Calculated properties

* Cl substituting for Ni at the coincidence interface of NiAl(110) with two sheets of graphene, most stable site, one solute atom per 1.04 nm², matched at 9:20 surface cells, rotated by 30°, graphene strained by 0.8% and -1.2%: r2SCAN+rVV10 (remark: an idealized interface, with no sites tried inside the graphene) nearest Ni neighbour distance from the Cl solute 2.27 Å, nearest Al neighbour distance from the Cl solute 2.43 Å, nearest C neighbour distance from the Cl solute 2.99 Å, Bader charge of the chlorine solute -0.87 e, Voronoi volume of the Cl solute 20.2 Å3
* substitutional Cl at the Ni site of the Σ5 (310)[001] symmetric tilt grain boundary in CsCl-type NiAl, most stable solute configuration, Γ = 1/0.78 atoms/nm²: r2SCAN nearest Ni neighbour distance from the Cl solute 2.16 Å, nearest Al neighbour distance from the Cl solute 2.35 Å, Voronoi volume of the Cl solute 14.9 Å3
* Cl substituting for Al at the coincidence interface of NiAl(110) with Ru(0001), most stable site, one solute atom per 0.93 nm², matched at 8:15 surface cells, rotated by 30°, Ru strained by -0.2% and -2.2%: r2SCAN (remark: an idealized interface, with no sites tried inside the Ru) nearest Ni neighbour distance from the Cl solute 2.26 Å, nearest Ru neighbour distance from the Cl solute 2.33 Å, nearest Al neighbour distance from the Cl solute 2.81 Å, Bader charge of the chlorine solute -0.61 e, Voronoi volume of the Cl solute 13.6 Å3